Calculated properties

[r2SCAN] tetragonal PdLi2H2 in I4/mmm: plasma frequency = 3.28 eV, rms Fermi velocity = 7.89 ×10⁵ m/s, resistivity times mean free path = 37.4 ×10⁻¹⁶ Ω m², lowest plasma frequency = 0.92 eV, highest plasma frequency = 3.97 eV, resistivity times mean free path along best axis = 25.6 ×10⁻¹⁶ Ω m²